Crystal  Space group  Case  Functional  Remark  ΔH_f [eV per atom]
ordered ZrS₁.₂₅Se₀.₇₅  P3m1  -  LDA  doubtful: it includes the strain energy of another functional's geometry  -1.7
MoHfCN  R3m  -  revPBE  doubtful: it includes the strain energy of another functional's geometry  -0.8
MoSn₃S₈  P6̄m2  -  r2SCAN+D3(BJ)  -  -0.4
ordered CuAl₀.₂₅Ga₀.₇₅O₂  P3̄m1  -  MACE-MPA-0 (machine-learned potential)  -  -1.6
PbSiS4  P-4m2  -  PBE+D3(BJ)  -  -0.3
ordered GaP₀.₈Sb₀.₁As₀.₁  Pm  -  PET-MAD-S 1.6+D3(BJ) (machine-learned potential)  -  -0.5
HfZrTi2W8  P3m1  -  PET-OMat-S (machine-learned potential)  -  0.0
WCs₂I₆  Fm3̄m  -  r2SCAN  -  -1.0
KCo4F13  I-4  -  PBE+U  -  -2.2
GeBiSbTe₄  P2  -  PET-OMAD-S (machine-learned potential)  -  -0.1
ordered SnS₀.₇₅Se₁.₂₅  Cm  Cm configuration, 50% heteroatomic pairs  LDA  doubtful: it includes the strain energy of another functional's geometry  -0.4
BiAuS₂  P3m1  -  r2SCAN  doubtful: it includes the strain energy of another functional's geometry  0.0
Co7Ni  Pmm2  -  LAK  doubtful: it includes the strain energy of another functional's geometry  0.0
MgAu2P  Cmcm  -  revPBE  doubtful: it includes the strain energy of another functional's geometry  -0.2
ordered Zn₀.₇₅Hg₀.₂₅S₀.₇₅Se₀.₂₅  Pm  -  PBEsol  -  -0.6
Sc2RuFeO6  Pmm2  -  PBEsol  -  -1.9